DFT results

CsRb2BiF6 (R3), +1% biaxial strain in the (0001) plane by HSEsol -> average volume per atom 23.1 Å3/atom
Au1 Bi2 Ga1 (No. 160), pressurized to 3 GPa by r2SCAN -> unit-cell parameter a 4.283 Å, c-axis lattice parameter 22.83 Å, ρ 9.401 g/cm³, mean NN distance 2.692 Å, minimum first-shell coordination distance d_min of Au 2.733 Å, maximum distance from Au to its first-shell neighbors 2.741 Å
LaNaOS (P4/nmm) by PBEsol -> electron effective mass 0.47 m₀
Mn2NiPt9 (P-3m1) by LDA (remark: doubtful: it includes the strain energy of another functional's geometry) -> ΔEf -0.15 eV per atom
10H-ZnS, +1.5% (112̄0) biaxial strain, out-of-plane dimension fixed by MACE-MPA-0 (machine-learned potential) -> strain-induced change in total energy 4.472 meV/atom, average in-plane normal stress (+ tensile, − compressive) 2.291 GPa
Ca3MgTe4 (Pm-3m) by optB88-vdW -> alloy formation enthalpy from the Fm3̄m parent compounds CaTe and MgTe 28.04 meV/atom
Ca1 Cl1 Cs1 S1 (No. 160) by rVV10 -> ΔEf -2.13 eV per atom
HfTiMoNi (P4mm) by r2SCAN -> ΔEf -0.24 eV per atom